Computed values

## o-Hf0.5Zr0.5O2 (Pca2₁, polar), (101) thin film under -1% epitaxial strain, equal biaxial, one Hf16Zr16O64 SQS supercell, single-domain, Cartesian 1 along the longest lattice vector of the polar cell, 3 along +P with fluorite as the zero of polarization
DFT (LDA) results
remark: not checked against measurements
elastic constant C44: 95 GPa
elastic constant C55: 103 GPa
elastic constant C66: 145 GPa

## polar orthorhombic (Pca21) Hf0.5Zr0.5O2 with N on 3.12% of the anion sites and compensating vacancies on 1.56% of the O sites, (001) thin film under +2% epitaxial strain, equal biaxial, one Hf16Zr16O61N2 SQS supercell, single-domain, Cartesian 1 along the longest lattice vector of the polar cell, 3 along +P with fluorite as the zero of polarization
DFT (PBEsol) results
remark: not checked against measurements
elastic constant C44: 78 GPa
elastic constant C55: 69 GPa
elastic constant C66: 97 GPa

## orthorhombic Pca2₁ HfO2 with Si on 6.25% of cation sites, the dopants ordered in consecutive neighbouring cation planes perpendicular to the polar phase's b axis, zero stress, Hf30Si2O64 supercell, single domain, axis 1 ∥ long axis, axis 3 ∥ P (fluorite reference)
DFT (PBEsol) results
remark: not checked against measurements; linear only in small strains
elastic constant C44: 79 GPa
elastic constant C55: 58 GPa
elastic constant C66: 106 GPa

## polar orthorhombic (Pca21) ZrO2 with Er on 18.8% of the cation sites and compensating vacancies on 4.69% of the O sites, stress-free, one quasi-random Zr26Er6O61 cell, single domain, axis 1 the long one and 3 along the polarization as counted from fluorite
DFT (r2SCAN) results
remark: not checked against measurements; the polar phase is strongly distorted; a more distorted form of the stress-free polar phase is lower
elastic constant C44: 63 GPa
elastic constant C55: 52 GPa
elastic constant C66: 73 GPa

## Pca2_1 ZrO2:(Y,Ce) with 6.25% Y and 3.12% Ce on the cation sublattice and 1.56% charge-compensating V_O on the O sublattice, no applied stress, random alloy modelled by one Zr29Y2CeO63 SQS, single-domain, axis convention: 1 the longest axis, 3 parallel to P on the fluorite-referenced branch
DFT (LDA) results
remark: not checked against measurements
elastic constant C44: 77 GPa
elastic constant C55: 79 GPa
elastic constant C66: 108 GPa

## HfO2 (polar orthorhombic Pca2₁) doped with Sc on 6.25% of the cation sublattice and charge-balanced by vacancies on 1.56% of O sites, (111) thin film under +2% epitaxial strain, equal biaxial, one Hf30Sc2O63 SQS supercell, single-domain, Cartesian 1 along the longest lattice vector of the polar cell, 3 along +P with fluorite as the zero of polarization
r2SCAN+rVV10 results
remark: not checked against measurements
elastic constant C44: 83 GPa
elastic constant C55: 69 GPa
elastic constant C66: 110 GPa

## polar orthorhombic (Pca21) Hf0.5Zr0.5O2 with Te on 6.25% of the cation sites, no applied stress, random alloy modelled by one Hf15Zr15Te2O64 SQS, single-domain, axis convention: 1 the longest axis, 3 parallel to P on the fluorite-referenced branch
DFT (LDA) results
remark: not checked against measurements
elastic constant C44: 91 GPa
elastic constant C55: 97 GPa
elastic constant C66: 129 GPa

## ZrO2 (polar orthorhombic, No. 29) doped with La and W on 6.25% and 3.12% of the cation sites respectively, no applied stress, random alloy modelled by one Zr29La2WO64 SQS, single-domain, axis convention: 1 the longest axis, 3 parallel to P on the fluorite-referenced branch
DFT (r2SCAN) results
remark: not checked against measurements
elastic constant C44: 77 GPa
elastic constant C55: 64 GPa
elastic constant C66: 96 GPa

## o-ZrO2 (Pca2₁, polar), biaxially strained (-3%) (101) film, monodomain state, direction 1 the long axis and direction 3 the polar axis, with P measured from fluorite
DFT (LDA) results
remark: not checked against measurements
elastic constant C44: 94 GPa
elastic constant C55: 104 GPa
elastic constant C66: 147 GPa

## Hf0.5Zr0.5O2 (polar orthorhombic Pca2₁) doped with Yb on 18.8% of the cation sublattice and charge-balanced by vacancies on 4.69% of O sites, no applied stress, random alloy modelled by one Hf13Zr13Yb6O61 SQS, single-domain, axis convention: 1 the longest axis, 3 parallel to P on the fluorite-referenced branch
DFT (LDA) results
remark: not checked against measurements; the polar phase is strongly distorted
elastic constant C44: 68 GPa
elastic constant C55: 60 GPa
elastic constant C66: 88 GPa

## HfO2 (polar orthorhombic, No. 29) doped with Gd and Ta on 12.5% and 12.5% of the cation sites respectively, no applied stress, random alloy modelled by one Hf24Gd4Ta4O64 SQS, single-domain, axis convention: 1 the longest axis, 3 parallel to P on the fluorite-referenced branch
r2SCAN+rVV10 results
remark: not checked against measurements
elastic constant C44: 91 GPa
elastic constant C55: 87 GPa
elastic constant C66: 129 GPa

## polar orthorhombic (Pca21) ZrO2 with Y on 6.25% of the cation sites and compensating vacancies on 1.56% of the O sites, (001) film at -3% biaxial strain, one quasi-random Zr30Y2O63 cell, single domain, axis 1 the long one and 3 along the polarization as counted from fluorite
r2SCAN+rVV10 results
remark: not checked against measurements
elastic constant C44: 86 GPa
elastic constant C55: 90 GPa
elastic constant C66: 135 GPa

## HfO2 (polar orthorhombic Pca2₁) doped with Al on 12.5% of the cation sublattice and charge-balanced by vacancies on 3.12% of O sites, (111) thin film under -2% epitaxial strain, equal biaxial, one Hf28Al4O62 SQS supercell, single-domain, Cartesian 1 along the longest lattice vector of the polar cell, 3 along +P with fluorite as the zero of polarization
DFT (LDA) results
remark: not checked against measurements; a more distorted form of the stress-free polar phase is lower
elastic constant C44: 77 GPa
elastic constant C55: 47 GPa
elastic constant C66: 110 GPa

## polar orthorhombic (Pca21) ZrO2 with Ti on 18.8% of the cation sites, no applied stress, random alloy modelled by one Zr26Ti6O64 SQS, single-domain, axis convention: 1 the longest axis, 3 parallel to P on the fluorite-referenced branch
DFT (LDA) results
remark: not checked against measurements
elastic constant C44: 78 GPa
elastic constant C55: 75 GPa
elastic constant C66: 122 GPa

## polar orthorhombic (Pca21) HfO2 with Ti on 12.5% of the cation sites, no applied stress, random alloy modelled by one Hf28Ti4O64 SQS, single-domain, axis convention: 1 the longest axis, 3 parallel to P on the fluorite-referenced branch
DFT (LDA) results
remark: not checked against measurements
elastic constant C44: 91 GPa
elastic constant C55: 95 GPa
elastic constant C66: 139 GPa

## orthorhombic Pca2₁ HfO2 with Zr on 25% of cation sites, the dopants ordered in consecutive neighbouring cation planes perpendicular to the polar phase's b axis, zero stress, Hf24Zr8O64 supercell, single domain, axis 1 ∥ long axis, axis 3 ∥ P (fluorite reference)
DFT (r2SCAN) results
remark: not checked against measurements
elastic constant C44: 94 GPa
elastic constant C55: 92 GPa
elastic constant C66: 134 GPa

## polar orthorhombic (Pca21) ZrO2 with N on 3.12% of the anion sites and compensating vacancies on 1.56% of the O sites, epitaxial (111) film, +2% in-plane biaxial strain, Zr32O61N2 supercell, single domain, 1 = long axis, 3 = direction of P with fluorite as reference
DFT (LDA) results
remark: not checked against measurements
elastic constant C44: 74 GPa
elastic constant C55: 72 GPa
elastic constant C66: 103 GPa

## Hf0.5Zr0.5O2 (polar orthorhombic Pca2₁) doped with B on 12.5% of the cation sublattice and charge-balanced by vacancies on 3.12% of O sites, no applied stress, random alloy modelled by one Hf14Zr14B4O62 SQS, single-domain, axis convention: 1 the longest axis, 3 parallel to P on the fluorite-referenced branch
r2SCAN+rVV10 results
remark: not checked against measurements
elastic constant C44: 64 GPa
elastic constant C55: 62 GPa
elastic constant C66: 71 GPa

## polar orthorhombic (Pca21) Hf0.5Zr0.5O2 with Sm on 6.25% of the cation sites and compensating vacancies on 1.56% of the O sites, stress-free, one quasi-random Hf15Zr15Sm2O63 cell, single domain, axis 1 the long one and 3 along the polarization as counted from fluorite
DFT (PBEsol) results
remark: not checked against measurements
elastic constant C44: 81 GPa
elastic constant C55: 76 GPa
elastic constant C66: 110 GPa

## ZrO2 (polar orthorhombic, No. 29) doped with Al and W on 6.25% and 3.12% of the cation sites respectively, no applied stress, random alloy modelled by one Zr29Al2WO64 SQS, single-domain, axis convention: 1 the longest axis, 3 parallel to P on the fluorite-referenced branch
DFT (r2SCAN) results
remark: not checked against measurements
elastic constant C44: 73 GPa
elastic constant C55: 43 GPa
elastic constant C66: 89 GPa

## HfO2 (polar orthorhombic Pca2₁) doped with Mg on 6.25% of the cation sublattice and charge-balanced by vacancies on 3.12% of O sites, (001) thin film under +2% epitaxial strain, equal biaxial, one Hf30Mg2O62 SQS supercell, single-domain, Cartesian 1 along the longest lattice vector of the polar cell, 3 along +P with fluorite as the zero of polarization
DFT (r2SCAN) results
remark: not checked against measurements
elastic constant C44: 76 GPa
elastic constant C55: 61 GPa
elastic constant C66: 90 GPa

## polar orthorhombic (Pca21) HfO2 with Ca on 3.12% of the cation sites and compensating vacancies on 1.56% of the O sites, (001) film at -2% biaxial strain, one quasi-random Hf31CaO63 cell, single domain, axis 1 the long one and 3 along the polarization as counted from fluorite
DFT (PBEsol) results
remark: not checked against measurements
elastic constant C44: 90 GPa
elastic constant C55: 94 GPa
elastic constant C66: 136 GPa

## Pca2_1 HfO2:W with 12.5% W and 6.25% charge-compensating vacancies, both on the cation sublattice, no applied stress, random alloy modelled by one Hf26W4O64 SQS, single-domain, axis convention: 1 the longest axis, 3 parallel to P on the fluorite-referenced branch
DFT (PBEsol) results
remark: not checked against measurements
elastic constant C44: 66 GPa
elastic constant C55: 48 GPa
elastic constant C66: 94 GPa

## polar orthorhombic (Pca21) HfO2 with uncompensated vacancies on 1.56% of the O sites, (111) film at -2% biaxial strain, Hf32O63 cell, single domain, axis 1 the long one and 3 along the polarization as counted from fluorite
r2SCAN+rVV10 results
remark: not checked against measurements
elastic constant C44: 102 GPa
elastic constant C55: 110 GPa
elastic constant C66: 153 GPa